Computed values

r2SCAN gives Ti₂Fe₃Zn (P6₃/mmc, no. 194) a μ_0M_s of 0.49 T and a Fermi-level spin polarization of -21 %.
r²SCAN+rVV10 gives RbNaCaCl4 (Imma) a Rb 4p orbital occupancy per atom of 6.0, a DOS-weighted average of E − E_VBM over occupied Rb 4p states of -8.35 eV, a Cl 3p orbital occupancy per atom of 5.8 and a DOS-weighted average of E − E_VBM over occupied Cl 3p states of -0.90 eV.
r2SCAN predicts that Zr₄CoRu₃ (P4/mmm, no. 123) has a spectral reflectance R(λ) at 450 nm of 49 %, a spectral reflectance R(λ) at 550 nm of 49 %, a spectral reflectance R(λ) at 633 nm of 51 % and a spectral reflectance R(λ) at 650 nm of 52 %.
r2SCAN predicts that Sc₄Sb₂O (I4/mmm, no. 139) has a calculated energy gap of 0.00 eV.
r2SCAN predicts that SrFeP (P4/nmm) has an average spin moment per Fe atom including induced moments of 2.24 μ_B.
r²SCAN+U gives Sr₂La₆Cu₃IrO₁₆ (C2/m, no. 12) an onset of opposite-spin states below the top of the valence band of 0.24 eV and an energy separation between the spin-up and spin-down conduction band minima of 0.97 eV.
r2SCAN gives Ti₅Ge₂Si₂ (Cmce, no. 64) a worst-axis ρ_0λ of 23.8 ×10⁻¹⁶ Ω m² and a degree of transport spin polarisation of 0.0 %.
r2SCAN predicts that Y₂Pd₂Sn (Immm, no. 71) has a spectral reflectance R(λ) at 450 nm of 38 %, a spectral reflectance R(λ) at 550 nm of 50 %, a spectral reflectance R(λ) at 633 nm of 57 % and a spectral reflectance R(λ) at 650 nm of 59 %.
r2SCAN predicts that SrLa₂TiN₄ (Cmcm, no. 63) has a Pugh's ratio B/G of 2.46, a longitudinal wave velocity of 5.33 km/s, a transverse acoustic velocity of 2.74 km/s, an average speed of sound of 3.07 km/s, a Debye temperature θ_D of 350 K and a glass limit of κ_lat of 0.89 W m⁻¹ K⁻¹.
r²SCAN+rVV10 gives HPOF₂ (Pbca, no. 61) an electron density-of-states effective mass of 1.8 mₑ, an effective conduction band density of states (300 K) of 6.1e+19 cm⁻³, an E_CB2 − E_CB1 of 0.00 eV, a hole effective mass m_p* of 14 mₑ, a m_dh* of 24 mₑ and an effective density of states in the valence band at 300 K of 3e+21 cm⁻³.
r2SCAN gives NbNiAs (Pnma) a N_4d(E_F) of Nb in states/(eV·Nb atom) of 0.24, a N_3d(E_F) of Ni in states/(eV·Ni atom) of 0.15, a N_4s(E_F) of As in states/(eV·As atom) of 0.004 and a N_4p(E_F) of As in states/(eV·As atom) of 0.040.
r²SCAN+U predicts that Ba4GdMn3O12 (R-3m) has a ⟨V_Bader⟩(Ba) of 22.7 Å3, a ⟨V_Bader⟩(Gd) of 13.3 Å3, a ⟨V_Bader⟩(Mn) of 6.5 Å3 and a ⟨V_Bader⟩(O) of 13.0 Å3.